First-principles data

- Na2AgSn in P63/mmc: PBE lattice constant a 4.868 Å, c lattice constant 10.41 Å, theoretical density 4.237 g/cm³, mean nearest-neighbour distance 3.054 Å, shortest interatomic distance 2.810 Å
- hexagonal Ga2TeSe in P-6m2, I_Te, 25% I: PBE+D3(BJ) lattice constant a 3.916 Å, c lattice constant 16.41 Å, doped-site bond distance d_avg, averaged over the 3 nearest neighbours 2.940 Å, ΔV/V (per-atom volumes) -0.891 %
- InAlN2 in P3m1: r2SCAN lattice constant a 3.314 Å, c lattice constant 16.33 Å
- hcp hafnium: PBE lattice constant a 3.202 Å, c lattice constant 5.055 Å, theoretical density 13.21 g/cm³, mean nearest-neighbour distance 3.132 Å, shortest interatomic distance 3.132 Å; vs measured: a = 3.194, c = 5.051 Å (hcp (A3)), density 13.3 g/cm³ (hcp (A3 type), 293 K, X-ray density)
- trigonal HfZr2N3 in P-3m1, Na_Hf, 11.1% Na: PBEsol lattice constant a 3.209 Å, c lattice constant 7.858 Å, doped-site bond distance d_avg, averaged over the 6 nearest neighbours 2.330 Å, ΔV/V (per-atom volumes) 0.103 %
- monoclinic BiSbSeTe2 in P21/m: r2SCAN+D3(BJ) lattice constant a 7.370 Å, unit-cell edge length b 4.247 Å, c lattice constant 10.51 Å, theoretical density 6.899 g/cm³, mean nearest-neighbour distance 2.967 Å, β (conventional cell) 103.4 °
- trigonal HfZrN2 in P-3m1, Bi_Hf, 1 in 8: PBEsol lattice constant a 3.169 Å, c lattice constant 10.91 Å, doped-site bond distance d_avg, averaged over the 6 nearest neighbours 2.431 Å, ΔV/V (per-atom volumes) 2.515 %
- tetragonal strontium manganite in I4/mcm: PBEsol lattice constant a 5.336 Å, c lattice constant 7.549 Å
- monoclinic CdZn4S5 in Cm: PBEsol lattice constant a 6.655 Å, unit-cell edge length b 3.843 Å, c lattice constant 16.01 Å
- Sn2WMoS8 in Pmm2: rVV10 lattice constant a 3.433 Å, unit-cell edge length b 11.75 Å, c lattice constant 6.461 Å
- B1 scandium nitride, O_N, 1 in 16: PBEsol lattice constant a 4.467 Å, doped-site bond distance d_avg, averaged over the 6 nearest neighbours 2.268 Å, ΔV/V (per-atom volumes) -0.340 %
- CoPd2Ni in P4/mmm, Cu substituting for Co, 12.5% Cu: PBE lattice constant a 3.834 Å, c lattice constant 3.630 Å, doped-site bond distance d_avg, averaged over the 12 nearest neighbours 2.684 Å, ΔV/V (per-atom volumes) 0.166 %
- cubic Co4Al3Fe in Im-3m, Pt_Fe, 1 in 4: PBE lattice constant a 5.726 Å, doped-site bond distance d_avg, averaged over the 8 nearest neighbours 2.549 Å, ΔV/V (per-atom volumes) 1.461 %
- monoclinic IrCu5 in C2/m: PBEsol lattice constant a 13.22 Å, unit-cell edge length b 2.588 Å, c lattice constant 4.414 Å, theoretical density 11.84 g/cm³, mean nearest-neighbour distance 2.518 Å, β (conventional cell) 108.7 °
- trigonal Ta2NbC3 in P-3m1, N_C (next to 3 Nb and 3 Ta), 1 in 12: r2SCAN lattice constant a 3.160 Å, c lattice constant 7.740 Å, doped-site bond distance d_avg, averaged over the 6 nearest neighbours 2.284 Å, ΔV/V (per-atom volumes) -0.264 %
- trigonal HfTi2C3 in P-3m1, Zr_Hf, 1 in 4: r2SCAN lattice constant a 3.150 Å, c lattice constant 7.685 Å, doped-site bond distance d_avg, averaged over the 6 nearest neighbours 2.288 Å, ΔV/V (per-atom volumes) 0.470 %
- monoclinic Hf5C2N3 in C2/m: PBE lattice constant a 5.623 Å, unit-cell edge length b 3.244 Å, c lattice constant 13.33 Å
- SnGe4STe4 in Cm: r2SCAN lattice constant a 7.221 Å, unit-cell edge length b 4.169 Å, c lattice constant 18.44 Å
- monoclinic La4N3F3 in P2/m: PBEsol lattice constant a 6.032 Å, unit-cell edge length b 3.962 Å, c lattice constant 7.124 Å, theoretical density 6.385 g/cm³, mean nearest-neighbour distance 2.432 Å, β (conventional cell) 90.26 °
- tetragonal Sc2InN3 in I4/mmm, O_N (next to 4 In and 2 Sc), 1 in 15: PBE lattice constant a 3.250 Å, c lattice constant 13.72 Å, doped-site bond distance d_avg, averaged over the 6 nearest neighbours 2.355 Å, ΔV/V (per-atom volumes) 0.024 %
- rhombohedral Mg2SSe in R3m, Sb_Mg (next to 3 S and 1 Se), 1 in 14: r2SCAN lattice constant a 4.139 Å, c lattice constant 20.16 Å, doped-site bond distance d_avg, averaged over the 4 nearest neighbours 2.828 Å, ΔV/V (per-atom volumes) 2.412 %
- PdSe2 in Pa-3, Co substituting for Pd, 25% Co: PBE lattice constant a 6.154 Å, doped-site bond distance d_avg, averaged over the 6 nearest neighbours 2.431 Å, ΔV/V (per-atom volumes) -5.455 %
- Sn4Ge3 in C2/m: PBEsol lattice constant a 13.11 Å, unit-cell edge length b 4.234 Å, c lattice constant 6.722 Å, theoretical density 6.829 g/cm³, mean nearest-neighbour distance 2.880 Å, β (conventional cell) 115.4 °
- ScSbO4 in I-4, Cd substituting for Sc, 1 in 8: r2SCAN lattice constant a 6.028 Å, c lattice constant 8.530 Å, doped-site bond distance d_avg, averaged over the 4 nearest neighbours 2.123 Å, ΔV/V (per-atom volumes) -3.039 %